When a surface Ru atom (bonded to 9 Ru, and to I of the adsorbate; 1.2 Å below the adsorbate-free surface's top heavy atom; one of 5 alike) beside reacted SiI4 (split into ISi (on O and Ru) and 3 × I (on Ru)) on Ru(0001) with a quarter monolayer of atomic oxygen adsorbed at hcp hollows in a (2×2) arrangement (surface coverage 0.99 nm⁻²) is calculated with r2SCAN+rVV10 (remark: other products may be lower), the shortest bond length Ru-Ru is 2.57 Å, the longest bond length Ru-Ru is 2.74 Å and the bond length Ru-I (to the adsorbate) is 2.75 Å.